DFT results

CsSnI₂Br (Imma, orthorhombic) (Imma order) was studied in PBE, where its calculated Eg equals 0.35 eV. Measurements on CsSnI2Br (phase not stated) find an optical gap of 1.37 eV (Tauc plot). Within PBE, LaIn2Sn (P4/mmm) (+1% biaxial strain in the (110) plane) is found to have a unit cell dimension a of 4.739 Å, a lattice parameter c of 4.991 Å, a theoretical density of 7.220 g/cc, a mean nearest-neighbour (NN) spacing of 3.322 Å, a d_min(La–first shell) of 3.322 Å and a maximum distance from La to its first-shell neighbors of 3.441 Å. Within AM05, TaCrP₈ (C2, monoclinic) is found to have a density of states within about 0.2 eV of the Fermi energy of 0.252 states/eV per atom. WMo (Ama2, orthorhombic) was studied in PBE, where its enthalpy of formation equals 0.08 eV per atom. Within PBE, AlHg (P-6m2, hexagonal) is found to have a volume per atom of 21.5 Å³/atom. Within PBE, titania (Pca2₁, orthorhombic) (at 8 GPa) is found to have a calculated Eg of 2.16 eV. In experiments on TiO2 (anatase, I41/amd) at ambient pressure, the band gap is 3.2 eV. TaNb₃P₄ (Pm, monoclinic) was studied in MACE-MPA-0 (machine-learned potential), where its softest optical mode frequency at q = 0 (negative if unstable) equals 61.02 cm-1. Within r²SCAN+rVV10, HfS3 (P21/m) (+3% biaxial strain in the (001) plane) is found to have an elastic strain energy of 16.93 meV atom⁻¹ and an average in-plane normal stress (+ tensile, − compressive) of 4.305 GPa. Within r²SCAN, Mg₂CdCaSe₄ (Cm, monoclinic) (+1% biaxial strain in the (001) plane) is found to have a unit cell dimension a of 16.18 Å, a length of lattice vector b of 4.397 Å, a lattice parameter c of 7.460 Å, a theoretical density of 3.669 g/cc, a mean nearest-neighbour (NN) spacing of 2.618 Å and a d_min(Mg–first shell) of 2.560 Å. Within rev-vdW-DF2, VCl2I2 (Cmmm) is found to have a net magnetization of 0.20 μB/atom. Within PBEsol, NbMoN₂ (Pmm2, orthorhombic) is found to have a density of states within about 0.2 eV of the Fermi energy of 0.385 states/eV per atom, a mean Fermi velocity ⟨vF⟩ of 4.685 10⁵ m/s, a G_Hill of 208.3 GPa, an E_VRH of 523.5 GPa, a Poisson's ratio from the Hill-averaged bulk and shear moduli of 0.257 and a longitudinal acoustic velocity (polycrystalline average) of 8.514 km/s. TiWO₅ (Amm2, orthorhombic) was studied in CHGNet 0.3.0 (machine-learned potential), where its volume per atom equals 13.4 Å³/atom. cinnabar mercuric telluride (-0.5% biaxial strain in the (0001) plane) was studied in GW (G0W0@PBE), where its calculated direct band gap equals 1.231 eV. Experimentally, unstrained HgTe (zincblende, F-43m) has a band gap of 0.0 eV (298 K, zero-gap, direct). Ti₂SiGe₃ (C222, orthorhombic) (-2% biaxial strain in the (001) plane) was studied in PBE (remark: doubtful: the average over energy may be far from the value at the Fermi level itself, and can even change the other way), where its density of states within about 0.4 eV of the Fermi energy equals 0.357 states/eV per atom. Within PBEsol, Ni₂GeSi (P2₁/m, monoclinic) (+0.8% biaxial strain in the (100) plane) is found to have a unit cell dimension a of 5.139 Å, a length of lattice vector b of 3.440 Å, a lattice parameter c of 5.685 Å, a theoretical density of 7.207 g/cc, a mean nearest-neighbour (NN) spacing of 2.293 Å and a d_min(Ge–first shell) of 2.332 Å. Within PBEsol, Ta₂NbN₃ (Imm2, orthorhombic) (+1.2% biaxial strain in the (001) plane) is found to have a volume per atom of 11.4 Å³/atom. BeLa2Sb2S (P-6m2) was studied in PBE, where its enthalpy of formation equals -0.65 eV per atom. Fe₃Pd (Cmmm, orthorhombic) (at 3 GPa) was studied in MACE-MPA-0 (machine-learned potential), where its H − H(Pm-3m) equals 1.48 meV atom⁻¹. MgAu₂ (Fd-3m, cubic) was studied in SevenNet-0 (machine-learned potential) (remark: without LO-TO splitting), where its highest optical phonon frequency at Γ equals 224 cm-1. Cr₂MnSb₃ (P-3m1, trigonal) was studied in LDA, where its density of states within about 0.4 eV of the Fermi energy equals 0.744 states/eV per atom, its spin polarization near the Fermi level equals 1.73 % and its maximum local spin moment equals 2.644 Bohr magnetons. Within PBE, Fe₄MnSi₃ (Amm2, orthorhombic) is found to have a unit cell dimension a of 4.681 Å, a length of lattice vector b of 11.62 Å and a lattice parameter c of 6.790 Å. Fe2CoPd (P4/mmm) was studied in RPBE, where its calculated Eg equals 0.00 eV. Within PET-OMAD-S (machine-learned potential), LiAg₃Cl₂Br₂ (P4mm, tetragonal) is found to have an enthalpy of formation of -0.73 eV per atom. Within PBEsol, Co₃Ag (Imm2, orthorhombic) (+4.5% shear strain between [001] and [010]) is found to have a density of states within about 0.2 eV of the Fermi energy of 0.894 states/eV per atom, a spin polarization near the Fermi level of -63.31 %, a maximum local spin moment of 1.693 Bohr magnetons, an elastic strain energy of 2.612 meV atom⁻¹ and a shear stress τ of 1.569 GPa.